Simulation summary

PBEsol on HSE06 geometries predicts that an Ag-for-Si substitution in 4H-silicon carbide [P63mc] (4H polytype, charge -1, spin 1, on the hexagonal site of Si, about C3v symmetry, nucleus: Si with 4 C at 1.81 to 1.90 Å, 3.31 Å from the atom with the most spin, mean of 3 alike) has a local spin population from Voronoi analysis of 0.007 electrons.
HSE06 predicts that a Ti-for-Hf substitution adjacent to a F-for-O substitution in o-hafnium oxide [Pca21] (charge 0, spin 1/2, on the O site with 3 Hf at a mean 2.10 Å, about C1 symmetry, nucleus: F with 1 Ti at 2.15 Å and 2 Hf at 2.26 to 2.27 Å, part of the defect, 2.15 Å from the atom with the most spin) (remark: the electron may be partly the host's own) has a local spin population from Voronoi analysis of 0.015 electrons and a PAW-sphere p spin population of the atom of 0.001 electrons.